Computed values

Task: estimate the HSE06 ΔSCF on r²SCAN+rVV10 geometries result for a surface O atom (bonded to H and Si, and to In of the adsorbate; level with the adsorbate-free surface's top heavy atom) beside the adsorbed product of the step O-InMe2* + O3 → O-InMe(OOOMe)* (earlier: InMe3 binds at O-H and loses Me as CH4) on α-cristobalite SiO2(101) with 4.9 single silanols per nm² (coverage 0.61 per nm²) (remark: its lab check passed, but had no case like this; the product may have lower forms).
Answer: O 1s core-level binding energy (CLBE, from the surface's pre-adsorption vacuum level, aligned to one measured peak) 539.42 eV and ΔBE(O 1s) vs. the substrate peak 1.47 eV

Q: What does HSE06 ΔSCF on r²SCAN+rVV10 geometries give for a surface O atom (bonded to Ga and In, and to Ga of the adsorbate; 0.3 Å below the adsorbate-free surface's top heavy atom) beside intact adsorbed GaCl3 on bare amorphous InGaZnO4 (coverage 0.86 per nm²) (remark: its lab check passed, but had no case like this; one small patch, and a learned potential made the glass; partly dissociated, with a bond stretched by over 18%)?
A: The O 1s core-level binding energy (CLBE, from the surface's pre-adsorption vacuum level, aligned to one measured peak) is 536.39 eV and the ΔBE(O 1s) vs. the substrate peak is 0.35 eV.

Q: What does r²SCAN ΔSCF on r²SCAN+rVV10 geometries give for a surface O atom (bonded to H and Hf, and to Ta of the adsorbate; 0.1 Å above the adsorbate-free surface's top heavy atom) beside intact adsorbed Ta(NMe2)5 on hydroxylated monoclinic HfO2(-111), with 2.3 terminal OH and 2.3 bridging OH per nm² (coverage 0.76 per nm²) (remark: its lab check passed, but had no case like this; at best metastable, as a reacted form is lower)?
A: The O 1s core-level binding energy (CLBE, from the surface's pre-adsorption vacuum level, aligned to one measured peak) is 535.94 eV, the ΔBE(O 1s) vs. the substrate peak is 0.74 eV, the initial-state O 1s chemical shift referenced to the substrate signal is 0.09 eV and the final-state relaxation term in BE(O 1s) − BE(substrate O 1s) is 0.65 eV.

Task: estimate the PBEsol ΔSCF on r²SCAN+rVV10 geometries result for a surface O atom (bonded to H and 2 Zr; 0.1 Å above the adsorbate-free surface's top heavy atom) beside reacted acetic acid (split into C2H3O2 (on Zr) and H (on O)) on pristine monoclinic ZrO2(-111) (surface coverage 0.75 nm⁻²) (remark: its lab check passed, but had no case like this; other products may be lower).
Answer: O 1s core-level binding energy (CLBE, from the surface's pre-adsorption vacuum level, aligned to one measured peak) 536.65 eV and ΔBE(O 1s) vs. the substrate peak 1.31 eV

Q: What does r²SCAN ΔSCF on r²SCAN+rVV10 geometries give for an O atom (bonded to H and C; donating an H bond to O) of intact adsorbed acetic acid on OH-terminated amorphous Al2O3 (7.2 OH nm⁻²) (surface coverage 0.90 nm⁻²) (remark: one small patch, and a learned potential made the glass; the surface is metastable, as it has a lower form)?
A: The O 1s core-level binding energy (CLBE, from the surface's pre-adsorption vacuum level, aligned to one measured peak) is 539.12 eV, the ΔBE(O 1s) vs. the substrate peak is 3.09 eV, the initial-state O 1s chemical shift referenced to the substrate signal is 2.34 eV and the final-state relaxation term in BE(O 1s) − BE(substrate O 1s) is 0.75 eV.

Q: What does HSE06 ΔSCF on r²SCAN+rVV10 geometries give for a surface O atom (bonded to 2 H and 2 La; donating an H bond to O, donating an H bond to S; 0.1 Å above the adsorbate-free surface's top heavy atom) beside reacted EtSH (split into C2H5S (on La) and H (on O)) on (0001) face of hexagonal-phase La2O3 after hydroxylation, with OH at an areal density of 10.0 nm⁻² (surface coverage 0.83 nm⁻²) (remark: its lab check passed, but had no case like this; one of several forms of this termination; the surface is metastable, as it has a lower form; other products may be lower; a little less sure, as it converged slowly)?
A: The O 1s core-level binding energy (CLBE, from the surface's pre-adsorption vacuum level, aligned to one measured peak) is 535.97 eV.

Q: What does RPBE ΔSCF on r²SCAN+rVV10 geometries give for an O atom (bonded to 3 Mo of the surface) of the adsorbed product of the step OMe* → O* + CH3* (earlier: OMe is adsorbed alone) on bare Mo(110) slab (surface coverage 0.89 nm⁻²) (remark: the product may have lower forms)?
A: The Fermi-referenced O 1s XPS binding energy calibrated to a single measured peak is 530.34 eV.

Q: What does r²SCAN ΔSCF on r²SCAN+rVV10 geometries give for a surface O atom (bonded to 3 Ti; accepting an H bond from O; 0.1 Å below the adsorbate-free surface's top heavy atom) beside reacted AlMe2(OiPr) (turned into C5H14AlO (with H from the slab, on O)) on fully oxygen-covered TiN(111), with the O adatoms extending the N sublattice and a third of them carrying H (surface coverage 1.08 nm⁻²) (remark: its lab check passed, but had no case like this; an idealized termination; other products may be lower)?
A: The Fermi-referenced O 1s XPS binding energy calibrated to a single measured peak is 530.48 eV.

Q: What does r²SCAN ΔSCF give for an O atom (bonded to 2 Hf at 2.01 to 2.10 Å and 1 Ta at 2.38 Å; 1.8 Å from the defect's centre; 2.2 Å into the amorphous HfO2 from the electrode's outer plane) at an O vacancy (3.8 Å into the amorphous HfO2 from the electrode's outer plane) in a stack of a-HfO2 between two TaN(001) contacts (4.8 extra O/nm²) (remark: atoms' shifts narrowly missed their lab check; one small model of the interface; the stack has a lower, rebuilt form; the oxide's binding energies are probably too high)?
A: The XPS binding energy of O 1s with respect to the Fermi level, calibrated to a single experimental line is 531.04 eV.

Q: What does r²SCAN ΔSCF on r²SCAN+rVV10 geometries give for an O atom (bonded to C and Si, and to Ir of the surface) of intact adsorbed SiMe3(OMe) on Ir(111) with a quarter monolayer of O adsorbed at fcc hollows in a (2×2) pattern (surface coverage 0.98 nm⁻²) (remark: its lab check passed, but had no case like this; a bond of the surface opens)?
A: The Fermi-referenced O 1s XPS binding energy calibrated to a single measured peak is 531.73 eV.

Task: estimate the r²SCAN ΔSCF on r²SCAN+rVV10 geometries result for an O atom (bonded to S, and to Si of the surface; one of 2 alike) of intact adsorbed SO2 on bare CoSi2(111), ending in a Si-Co-Si trilayer (coverage 0.91 per nm²) (remark: its lab check passed, but had no case like this).
Answer: Fermi-referenced O 1s XPS binding energy calibrated to a single measured peak 531.21 eV

Task: estimate the PBEsol ΔSCF on r²SCAN+rVV10 geometries result for an O atom (bonded to Mo, and to Si and Ti of the surface) of intact adsorbed MoO2Cl2 on bare TiSi2 (001) substrate (C54 phase) (surface coverage 0.64 nm⁻²) (remark: its lab check passed, but had no case like this; the thin slab distorts; the surface is metastable, as it has a lower form; partly dissociated, with a bond stretched by over 18%; at best metastable, as a reacted form is lower).
Answer: Fermi-referenced O 1s XPS binding energy calibrated to a single measured peak 530.24 eV